the aqueous cleavage of the Si-C bond of Si(OH)3-CH2SiH3 (a cluster model of SiC or SiCO) by HF, 4 further explicit waters, etchant at 1 mol/L, an alternative to the lowest path found, associative path by ωB97M-V/C-PCM//B3LYP-D4 (remark: this method missed its lab check) -> ΔG‡ at 25 °C (maximum rise in G from the reactants or any prior minimum) 171.7 kJ mol⁻¹
a-Si3N4 surface bearing 4.3 NH2 groups and 4.3 NH groups per nm², reaction N-H* + Mo(NMe2)4 → N-Mo(NMe2)3* + HNMe2 (Mo(NMe2)4 = tetrakis(dimethylamido)molybdenum) at a full inhibitor layer of acetic acid (bound by AcOH + NH2* → C2H3O2* + NH3; 4.3 per nm²), 1.16 nm² supercell by HSE06-D3(BJ)//r²SCAN+rVV10 (remark: not checked against measurements; its edge-sharing tetrahedra may be unusually reactive; its electronic state is in doubt; one patch of a glass that a learned potential made; the slab has a lower form) -> E(adsorbed products) − E(separated reactants) 0.86 eV, reaction energy between isolated reactants and isolated products 0.48 eV
gas-phase ion-pair formation e⁻ + Ni(vtms)(CO)2 → Ni(CO)2⁻ + SiMe3(vinyl)⁺ + e⁻, vtms: vinyltrimethylsilane by r²SCAN-D4//ωB97X-D3(BJ) (remark: not checked against measurements; the double hybrid and the other functionals disagree) -> thermochemical threshold E_th(0 K) 9.76 eV
AlOs (Pm-3m), V_Os–F complex by r²SCAN+rVV10 on rescaled r²SCAN geometries (remark: not checked against measurements) -> base-10 logarithm of the number of vacancies per host atom needed to bind half of the fluorine atoms at 100 °C -45.5, base-10 logarithm of the number of vacancies per host atom needed to bind half of the fluorine atoms at 400 °C -25.7, base-10 logarithm of the number of vacancies per host atom needed to bind half of the fluorine atoms at 800 °C -16.5
GaSb (F-43m), Se_Sb at the (110) APB, charge state +1 by r²SCAN (VASP) (remark: not checked against measurements) -> segregation energy at the site closest to the fault plane (negative = bound) 0.320 eV, segregation energy at the lowest-energy site near the fault (negative = bound) -0.032 eV
aqueous acid–base equilibrium [Cu(OH)3(H2O)] ⇌ H⁺ + [Cu(OH)4]⁻ by LC-ωPBE-D3(BJ)/SMD//B3LYP-D4 with no outer waters and a literature proton hydration energy (remark: the same calculation in ωB97M-V/SMD missed its lab check; the method's mean absolute error on like measurements is 4.1 log units) -> negative base-10 logarithm of the acid dissociation constant at 25 °C 4.3
gaseous Si(NMe2)3(hmds), hmds: bis(trimethylsilyl)amido by PBE0-D3(BJ) -> min. d(Si-N) (central atom–ligand) 1.722 Å, largest Si-N separation between central Si and a ligand N 1.738 Å, IAO atomic charge at the Si center 1.48 e, central-atom Si charge from Bader charge analysis 3.15 e
the reaction CH* → C* + H* on Ni(111) by rev-vdW-DF2 (remark: this method missed its lab check) -> intrinsic activation energy of the surface step, from the adsorbed reactant 1.30 eV